Simulation summary

Calculations on substitutional W (W<sub>Ge</sub>) in diamond-cubic Ge (Fd-3m) (neutral charge state, spin moment 2 μ<sub>B</sub>, defect density 1×10²⁰ cm⁻³) with r²SCAN + T-matrix and Boltzmann transport (remark: this method missed its lab check; leaves out scattering by the defect's spin or reorientation) yield a k<sub>L</sub> (T = 200 K) of 50.6 W/mK, a k<sub>L</sub> (T = 400 K) of 28.7 W/mK and a k<sub>L</sub> (T = 600 K) of 20.2 W/mK.

With r²SCAN + T-matrix and Boltzmann transport, we obtain for a vacancy on As's site in zinc-blende GaAs (F-43m) (charge +3, no free-carrier scattering, 1e20 defects/cm³) (remark: this method missed its lab check on dopants that give free carriers; the defect's scattering is probably a little low; a lower structure may have been missed; this charge state may not be the stable one) a k<sub>L</sub> (T = 200 K) of 20.4 W/mK, a k<sub>L</sub> (T = 400 K) of 13.1 W/mK and a k<sub>L</sub> (T = 600 K) of 9.89 W/mK.

Calculations on Au substituting for C (Au<sub>C</sub>) in 3C-SiC (N<sub>defect</sub> = 1e20 cm^-3, charge state +3, free-carrier scattering omitted) with PBEsol (partly with r²SCAN force constants) + T-matrix and Boltzmann transport (remark: the same calculation in r2SCAN missed its lab check on dopants that give free carriers; the defect's scattering is probably a little low; from a small supercell, whose images affect the defect strongly) yield a k<sub>L</sub> (T = 200 K) of 175 W/mK, a k<sub>L</sub> (T = 400 K) of 129 W/mK and a k<sub>L</sub> (T = 600 K) of 100 W/mK.

With PBEsol (partly with r²SCAN force constants) + T-matrix and Boltzmann transport, we obtain for interstitial Li in BN (F-43m) (charge +1, no free-carrier scattering, 1e20 defects/cm³) (remark: the same calculation in r2SCAN missed its lab check on dopants that give free carriers; the defect's scattering is probably a little low) a k<sub>L</sub> (T = 200 K) of 1350 W/mK, a k<sub>L</sub> (T = 400 K) of 472 W/mK and a k<sub>L</sub> (T = 600 K) of 337 W/mK.

With PBEsol (partly with r²SCAN force constants) + T-matrix and Boltzmann transport, we obtain for aluminum vacancies in zinc-blende AlAs (F-43m) (N<sub>defect</sub> = 1e20 cm^-3, charge state -3, free-carrier scattering omitted) (remark: the same calculation in r2SCAN missed its lab check on dopants that give free carriers; the defect's scattering is probably a little low; the change in the bonds probably reaches beyond the atoms calculated; a lower structure may have been missed; this charge state may not be the stable one) a k<sub>L</sub> (T = 200 K) of 31.9 W/mK, a k<sub>L</sub> (T = 400 K) of 19.3 W/mK and a k<sub>L</sub> (T = 600 K) of 14.2 W/mK.

Calculations on Be on Al's site in wurtzite AlN (P63mc) (charge -1, no free-carrier scattering, 1e20 defects/cm³, averaged over directions) with r²SCAN + T-matrix and Boltzmann transport (remark: this method missed its lab check on dopants that give free carriers; the defect's scattering is probably a little low) yield a k<sub>L</sub> (T = 200 K) of 475 W/mK, a k<sub>L</sub> (T = 400 K) of 182 W/mK and a k<sub>L</sub> (T = 600 K) of 114 W/mK.

Calculations on Fe on Zn's site in ZnInGaO4 (R3m) (ordered model, charge +1, 5 unpaired electrons, no free-carrier scattering, 1e20 defects/cm³, averaged over directions) with PBEsol (partly with r²SCAN force constants) + T-matrix and Boltzmann transport (remark: the same calculation in r2SCAN missed its lab check on dopants that give free carriers; the defect's scattering is probably a little low; leaves out scattering by the defect's spin or reorientation; the real, disordered material conducts heat much less well) yield a k<sub>L</sub> (T = 200 K) of 38.3 W/mK, a k<sub>L</sub> (T = 400 K) of 15.7 W/mK and a k<sub>L</sub> (T = 600 K) of 9.81 W/mK.

Calculations on substitutional Cd (Cd<sub>C</sub>) in cubic diamond (C) (N<sub>defect</sub> = 1e20 cm^-3, charge state -2, free-carrier scattering omitted) with r²SCAN + T-matrix and Boltzmann transport (remark: this method missed its lab check on dopants that give free carriers) yield a k<sub>L</sub> (T = 200 K) of 629 W/mK, a k<sub>L</sub> (T = 400 K) of 425 W/mK and a k<sub>L</sub> (T = 600 K) of 385 W/mK.